AuAlSnTe4 in C2
functional: perturbation theory (r²SCAN)
clamped-ion permittivity ε∞ used for AMSET transport calculations: 9.0